Calculated properties

When gaseous LuCl3 (name: lutetium trichloride) is calculated with ωB97M-V//ωB97X-D3(BJ) (remark: not checked against measurements), the vertical ionization potential is 11.57 eV, the adiabatic ionization energy is 10.77 eV, the vertical electron affinity (VEA) is 1.33 eV, the electron affinity (adiabatic) is 1.46 eV and the VDE (anion) is 1.66 eV.
We ran scalar-relativistic CCSD(T) on a single gas-phase pair of neutral Rh and W atoms (pair energy minus the sum of the isolated-atom energies, lowest state found) (remark: not checked against measurements; lacks spin-orbit coupling, which matters here) and found that its interatomic potential energy U(r) at r = 1.8 Å is -1.888 eV.
When the reaction Zn* + F* + Si(CH3)3(OCH3)(g) → Zn(OCH3)* + SiF(CH3)3(g) at a top Zn atom (originally bonded to 5 F) on ZnF2(110) (1.65 nm² surface cell) is calculated with r2SCAN+rVV10 (remark: not checked against measurements), the reaction energy of ligand uptake is -0.52 eV.
We ran PBEsol (partly with r2SCAN force constants) + T-matrix and Boltzmann transport on C_P in gallium(III) phosphide (q = -1, defect density 1×10²⁰ cm⁻³, without phonon-carrier scattering) (remark: the same calculation in r2SCAN missed its lab check on dopants that give free carriers; the defect's scattering is probably a little low) and found that its κ_lat at 300 K with the defect modeled as a pure force-constant perturbation is 71.2 W/(m·K).
We ran HSE06 (relaxed in HSE06) on an interstitially incorporated O2 molecule in amorphous InGaZnO4 prepared by melt quenching at 3 K/ps (site next to a void, relaxing at q = 0 to triplet O2 with no O–metal bonds, Fermi level at the CBM, referenced to gas-phase O2) (remark: a learned potential made the glass; not checked against measurements, and a related check on crystals missed; without dispersion; one site in one model) and found that its E_form, charge state 0 is 1.30 eV, its E_form, charge state -1 is 0.56 eV and its E_form, charge state -2 is 0.15 eV.
We ran PBEsol on rescaled r2SCAN geometries on cleavage through a sheet of In on Au sites in the (111) plane of Au [Fm-3m] (3.39 In per nm² or 1 per 4 primitive cells of the plane, neutral cell, cut between atomic planes 2.38 Å apart) (remark: not checked against measurements) and found that its change in unrelaxed cleavage energy per In atom with respect to the pristine crystal is -0.52 eV, its ideal cleavage strength (rigid separation, estimated at the opening where the r2SCAN stress peaks) is 13.0 GPa and its relative change in peak traction compared with the pure crystal, estimated at the r2SCAN peak opening is -16.2 %.
When gaseous RhBr(CO) (name: bromo(carbonyl)rhodium) is calculated with ωB97M-V//ωB97X-D3(BJ), the lowest-energy spin multiplicity is 3.
We ran ωB97M-V//ωB97X-D3(BJ) on the gas-phase dissociative ionization e⁻ + SnH2(tBu) → SnH(tBu) + H⁺ + 2 e⁻ (remark: not checked against measurements) and found that its thermodynamic energy threshold E_thr at 0 K is 15.52 eV.
We ran r2SCAN meta-GGA on Si substituting for Co at the coincidence interface of Si-terminated CoSi2(111) with Ta-terminated WC-type TaN(0001) (one antisite atom per 0.86 nm², matched at 7:12 surface cells, rotated by 10.9°, TaN strained by -2.2% and -2.2%) (remark: this method missed its lab check; an idealized interface, with no sites tried inside the TaN; the conductor would break within itself first) and found that its Rice–Wang change in the work of separation per antisite atom on the CoSi2 fracture surface (negative if embrittling) is -1.06 eV and its ΔW_sep per area (antisite on the CoSi2 fracture surface) is -0.20 J/m2.
When S at the Σ11 (113)[1-10] symmetric tilt grain boundary in bcc Mo (one segregated atom for every 0.99 nm² of boundary) is calculated with DFT (PBEsol) (remark: the same calculation in r2SCAN missed its lab check), the energy change on moving the solute from a substitutional site in bulk Mo to the most stable segregation site is -2.47 eV.
We ran r2SCAN meta-GGA on a Zn atom (neighbours O at 1.89, 1.90, 1.98 and 2.37 Å; nearest metal Zn at 2.81 Å; 2.37 Å from the defect) at interstitial H (charge +1; as a hydroxyl; nearest metals Zn at 2.4 Å, Zn at 2.6 Å, In at 2.6 Å, In at 2.8 Å and In at 3.0 Å) in a-InZnO (In:Zn = 1:1) (remark: such values missed their lab check; a learned potential made the glass) and found that its C_Q(⁶⁷Zn) is 39.1 MHz and its quadrupolar asymmetry parameter ηQ is 0.43.
When the decomposition of surface-bound HCHO to surface-bound HCO and hydrogen adatom on Cu(111) is calculated with r2SCAN+rVV10//rev-vdW-DF2 (remark: not checked against measurements), the reaction energy with each species adsorbed separately is 0.20 eV.
When electron attachment to an isolated RuO(OH) molecule with dissociation into neutral RuO and the OH⁻ anion is calculated with PBE0-D3(BJ)//ωB97X-D3(BJ) (remark: not checked against measurements; a ground state's spin is unsure), the thermodynamic energy threshold E_thr at 0 K is 1.97 eV.
When Be_C in 4H-silicon carbide (4H phase, k site of the C sublattice, net charge +4, off-center relaxation of Be to a vacancy–interstitial-type geometry, N_def = 1 x 10^20 cm^-3, no phonon scattering by free electrons or holes, RTA solution at T = 300 K) is calculated with HSE06 (partly with r2SCAN force constants) + T-matrix and Boltzmann transport (remark: the same calculation in r2SCAN missed its lab check on dopants that give free carriers; the defect's scattering is probably a little low; from a small supercell, whose images affect the defect strongly), the phonon frequency at 50% cumulative lattice thermal conductivity is 2.6 THz and the phonon mean-free-path threshold below which 50% of heat conduction occurs is 2100 nm.
When a shorted capacitor of wurtzite AlN (0001) between Ru(0001) electrodes (10 cation planes thick, hcp Ru strained to fit the film, abrupt single-domain model) is calculated with TASK on r2SCAN+rVV10 geometries (remark: the same calculation in HSE06 missed its lab check; sensitive to the k-mesh), the conduction-band offset from the electrode Fermi level (P away from the interface) is 3.88 eV, the EC − EF at the interface that the polarisation points towards is 4.03 eV, the depth of the valence-band maximum below the electrode Fermi level (P away from the interface) is 2.13 eV and the p-type Schottky barrier with polarisation pointing towards the interface is 1.98 eV.
When an In atom (bonded to 3 C, and to O of the surface) of intact adsorbed InMe3 on amorphous HfO2 with 6.7 OH groups/nm² (adsorbed at a surface density of 0.84 × 10¹⁴ per cm²) is calculated with r2SCAN ΔSCF on r2SCAN+rVV10 geometries (remark: not checked against measurements; one small patch, and a learned potential made the glass), the In 3d5/2 core-level shift vs. In bonded to 3 C in gas-phase TMIn is -2.53 eV, the initial-state part of the In 3d5/2 shift (relative to In bonded to 3 C in gaseous InMe3) is -1.27 eV and the final-state (screening) part of the In 3d5/2 shift (relative to In bonded to 3 C in gaseous InMe3) is -1.26 eV.
When AlH2(N(CH3)2) adsorption on Al/Co-terminated CoAl(110) is calculated with optB88-vdW//rev-vdW-DF2 (remark: the same calculation in rev-vdW-DF2 missed its lab check on binding energies), the free energy of adsorption with harmonic vibrational contributions at 200 °C and 10 Pa is -2.18 eV, the free energy of adsorption with harmonic vibrational contributions at 300 °C and 10 Pa is -1.93 eV and the free energy of adsorption with harmonic vibrational contributions at 400 °C and 10 Pa is -1.69 eV.
When a C atom (in C4H10Al; bonded to 3 H and C; one of 2 alike) of reacted AlEt3 (split into C4H10Al (on Ni) and C2H5 (on Si)) on NiSi(010) (clean surface, Pnma indexing, b = shortest axis) (adsorbed at a surface density of 0.89 × 10¹⁴ per cm²) is calculated with PBEsol ΔSCF on r2SCAN+rVV10 geometries (remark: its lab check passed, but had no case like this; the thin slab distorts; the surface is metastable, as it has a lower form; other products may be lower), the C 1s BE (vs. EF, one-point calibration to experiment) is 284.50 eV.
When Li_Ti in anatase titania is calculated with r2SCAN meta-GGA (remark: this charge state isn't settled), the d_min(Li–O), q = +2 is 1.79 angstrom, the Li dopant offset from the lattice site at q = +2 is 0.42 angstrom, the d_min(Li–O), q = +1 is 1.80 angstrom, the Li dopant offset from the lattice site at q = +1 is 0.38 angstrom, the d_min(Li–O), q = 0 is 1.83 angstrom and the Li dopant offset from the lattice site at q = 0 is 0.51 angstrom.
We ran r2SCAN+rVV10 on the reaction Si-Si + H2 → Si-H + H-Si of one molecule with one Si-Si bond in a-Si:H with 10 at.% H (H12Si108 model) (at one 2.44 Å bond picked as typical, with the attacked Si bonded to 4 Si, and the leaving Si to 4 Si at angles of 99°, 107° and 132° to the bond, with the molecule beside it, before it reacts) (remark: a learned potential made the glass) and found that its Si···Si separation between the attacked centre and the departing atom is 2.43 angstrom, its Si(attacked)–H(attacking, from the molecule) distance is 3.06 angstrom, its distance between the molecule's attacking and transferred hydrogen atoms is 0.76 angstrom and its distance d(Si–H) between the leaving and transferred atoms is 5.62 angstrom.
We ran optB88-vdW//rev-vdW-DF2 on the decomposition of surface-bound CH3CH2CHCH2 to surface-bound CH3CHCHCH2 and hydrogen adatom on Ir(111) (remark: the same calculation in rev-vdW-DF2 missed its lab check) and found that its forward activation barrier from the adsorbed reactant is 0.56 eV and its apparent activation energy relative to the gas-phase reactant is -0.85 eV.
When S in place of O at the 180° domain wall on (21-30) in wurtzite ZnO (an IDB* with a kink every 2½ cells, whose step moves those kinks, charge 0, one defect per 89 Å² of wall) is calculated with HSE06 on r2SCAN+rVV10 geometries (remark: not checked against measurements), the Eb to the domain wall (positive if attractive) is 0.016 eV and the absolute value of the defect energy difference between the two domains is 0.001 eV.
When a vacancy on O's site in monoclinic ZrO2 [P21/c] (fourfold O site, charge +2, no free-carrier scattering, 1e20 defects/cm³, 300 K, relaxation-time approximation) is calculated with PBEsol (partly with r2SCAN force constants) + T-matrix and Boltzmann transport (remark: the same calculation in r2SCAN missed its lab check on dopants that give free carriers; the defect's scattering is probably a little low; the host's anharmonic force constants fit less well than usual; a lower structure may have been missed; this charge state may not be the stable one), the phonon frequency at 50% cumulative lattice thermal conductivity is 2.6 THz and the phonon mean-free-path threshold below which 50% of heat conduction occurs is 25 nm.
When a (001) superlattice of perovskite SrTiO3 and BaTiO3 (1 and 3 cation planes in turn, stress-free, space group Cm, pseudocubic axes a ≤ b, single domain at 0 K and fixed strain) is calculated with r2SCAN+rVV10 with PBEsol's Born charges and ε∞ (remark: this method missed its lab check; the field probably drives it into or near another form; the cell is polar, so this may be a frozen ferroelectric's response; omits the quantum motion that keeps real SrTiO3 non-polar), the εr (E ⊥ layers, between ±1 MV/cm) is 73.3, the polarization induced by 1 MV/cm (normal to the layers, in the stiffer sense) is 4.34 μC/cm², the energy density stored at 1 MV/cm (normal to the layers, in the stiffer sense) is 2.08 J/cm³, the polarization induced by 1 MV/cm (normal to the layers, in the softer sense) is 8.47 μC/cm² and the energy density stored at 1 MV/cm (normal to the layers, in the softer sense) is 5.14 J/cm³.
We ran rev-vdW-DF2 on the reaction AlCpI* → AlI* + (Cp)* on Al/Ni-terminated NiAl(110) (remark: the saddle has no imaginary mode on a rigid slab) and found that its aluminum-carbon distance in the activated complex (bond being broken) is 3.59 angstrom, its net atomic Bader charges summed over the adsorbate in the transition state is -0.44 e and its ΔE_ZPE‡ for the forward reaction is -0.05 eV.
We ran HSE06 ΔSCF on r2SCAN+rVV10 geometries on an N atom (in C16H41HfN4; bonded to 2 C and Hf; N-C 1.46 Å, N-Hf 2.01 Å) of reacted Hf(NEt2)4 (turned into C16H41HfN4 (with H from the slab, on O)) on amorphous SiO2 with 4.1 OH per nm² (coverage 0.34 per nm²) (remark: its lab check passed, but had no case like this; one small patch, and a learned potential made the glass; the surface is metastable, as it has a lower form; other products may be lower) and found that its binding energy Eb of the nitrogen 1s level with respect to the vacuum level of the surface without adsorbates (calibrated to one measured line) is 402.88 eV.
When single Fe atom on freestanding 1H-phase WS2 monolayer with both S atoms removed from each of two neighbouring columns (relaxed adsorbed position, 77 atoms per periodic cell of the sheet) is calculated with r2SCAN+rVV10, the HOMO energy relative to the vacuum level on the atom's side is -5.23 eV and the bottom empty electronic level, measured from the vacuum level on the side where the atom sits is -4.73 eV.
We ran ωB97M-V//ωB97X-D3(BJ) on gaseous GeBr2I (name: dibromoiodogermyl radical) and found that its Br 4p contribution to the orbital from which the electron is removed in vertical ionisation is 31 %, its Ge 4p contribution to the orbital from which the electron is removed in vertical ionisation is 24 %, its I 5p contribution to the orbital from which the electron is removed in vertical ionisation is 23 %, its Ge 4s contribution to the orbital from which the electron is removed in vertical ionisation is 20 % and its root-mean-square orbital radius r_rms of the electron removed by vertical ionization is 2.3 angstrom.
We ran DFT-LDA on Zn and Si co-doped wurtzite GaN (16.7% and 16.7% of cation sites, respectively) (fully relaxed, single Ga32Zn8Si8N48 SQS, single domain) (remark: the same calculation in r2SCAN+rVV10 missed its lab check) and found that its d33 is 2.7 pm/V, its d31 is -1.5 pm/V, its d15 is -3.3 pm/V and its effective d33,f of a film clamped by its substrate, along c is 1.96 pm/V.
We ran HSE06 on r2SCAN geometries on C-doped SiGe (F-43m, 8.7×10²⁰ cm⁻³, 3.7% of Si sites substituted) (ordered alloy, periodic dopants in charge state q = 0, undoped lattice parameters from r2SCAN, w/o SOC) (remark: not checked against measurements) and found that its M_rms·V_cell for dopant scattering of electrons (q = 1.07 Å⁻¹, states 0.12 eV from Ec) is 24 eV Å³.
When SiI on a ScSi(010) surface terminated by both Sc and Si atoms (indexed with c < a < b) is calculated with rev-vdW-DF2 (remark: the program warned about an electronic state; some starts fell apart, so it may be short-lived), the total net Bader charge summed over the adsorbate atoms is -1.08 e, the work function shift on adsorption at 1 adsorbate per 1.16 nm² is 0.69 eV and the highest unscaled harmonic adsorbate frequency ω_max is 295 cm⁻¹.
When an O atom (bonded to 4 In at 2.15 to 2.45 Å) in amorphous InGaZnO_x (In/Ga/Zn molar ratio 2/1/1) (defect-free, melt-quenched sample 4) is calculated with LAK on r2SCAN geometries (remark: such values missed their lab check; a learned potential made the glass), the ¹⁷O quadrupole coupling constant (C_Q) is 2.49 MHz.